DFT results

formula	symmetry	system	method	work function [eV]
MnAu2Zn	-	(110) film, about 9 Å thick, with Pt for the outermost Au	r²SCAN	4.67
BaSrGe3	Cmcm	(001) surface, 8.4 Å film	r²SCAN	3.07